Crystal, Symmetry, Case, Method, Remark, Result, experiment
BiSrNO5, "P1, No. 1", "neutral oxygen vacancy (site 6 of 6), 32-atom supercell, elemental reference states", HSE06, -, defect formation energy 1.25 eV, -
plumboselite (Pb3SeO5), -, "2D sheet, 2-layer-thick film", LDA, -, computed energy gap 2.80 eV, -
Al2PdFe, "P4/mmm, No. 123", "aluminum-site zinc, 1-in-16 replacement", PBEsol, "doubtful: the average over energy may be far from the value at the Fermi level itself, and can even change the other way", density of electronic states g(E) within roughly 0.4 eV on either side of the Fermi level 0.479 states/eV per atom, -
Sn5AlGe8Te14, "Cm, No. 8", middle dopant–dopant configuration, r2SCAN, doubtful, energy of the pair relative to the two isolated defects -0.154 eV, -
HgCd2S3(100) surface, "Cmc2_1, No. 36", 18.6 Å thick film, r2SCAN, -, computed minimum direct band gap 1.357 eV, -
In2Co2YLa3, "Cm, No. 8", -, PET-OMat-S (machine-learned potential), -, E_form -0.30 eV/atom, -
RbBS3(001) surface, "P2_1/c, No. 14", 5.6 Å thick film, WC, -, VBM depth below vacuum 4.45 eV, -
GaAuMg2Sr(100) surface, "I4mm, No. 107", 8.9 Å thick film, PBEsol, -, surface energy γ 0.88 J/m², -
Sn4Pd, "C2/m, No. 12", -, r2SCAN, -, density of electronic states g(E) within roughly 0.4 eV on either side of the Fermi level 0.423 states/eV per atom, -
Hf3PTe3, "P2_1/m, No. 11", "neutral hafnium vacancy (12-fold site), 28-atom supercell", BEEF-vdW, -, density of electronic states g(E) within roughly 0.4 eV on either side of the Fermi level 0.413 states/eV per atom, -
AuYCaSeTe2, "Cmcm, No. 63", "gold-site mercury, 1-in-6 replacement", PBEsol, -, substitution energy 0.92 eV, -
Cr3Si-type PtV3, -, "platinum-site aluminum, dopant: Al, 25%", r2SCAN, -, density of electronic states g(E) within roughly 0.4 eV on either side of the Fermi level 0.994 states/eV per atom, -
Zn4AgSc, "P6_3mc, No. 186", -, HSE03, -, density of electronic states g(E) within roughly 0.4 eV on either side of the Fermi level 0.434 states/eV per atom, -
baddeleyite-type TiO2, P21/c, "Pd substituting for Ti, 1 in 8", GW (G0W0@PBE), -, computed widest band gap in the vicinity of the Fermi level 2.678 eV; computed energy gap between occupied and unoccupied states 2.678 eV, undoped TiO2 (phase not stated): band gap 3.2 eV
GaIn5Se3S3, "Cm, No. 8", "2D sheet, 2-layer-thick film", r2SCAN+D3(BJ), doubtful, EA 4.42 eV, -
ZrTiAg, I4mm, -, PET-OMat-S (machine-learned potential), without LO-TO splitting, maximum zone-center phonon frequency (no LO-TO splitting) 246 cm^-1, -